Computed values

When interstitial C near the interface of SiO2 on 4H-SiC(1-100) (0.9 Å into the 4H-SiC from interface 1, bonded to 3 C at charge +2, bonded to 3 C + 1 Si at charge -4) is calculated with HSE (remark: one site in one model; a metastable level; includes a wider rearrangement of the stack; the defect moves or rebonds away from this site; this method missed its lab check), the vertical transition level for charge 0 to -1 above the VBM of 4H-SiC is 3.44 eV, the Franck-Condon shift in the final state of the 0 → -1 charge transition is 0.51 eV, the vertical transition level for charge -1 to 0 above the VBM of 4H-SiC is 2.40 eV, the Franck-Condon shift in the final state of the -1 → 0 charge transition is 0.54 eV and the ΔQ (0/-1) is 1.5 amu^½ Å.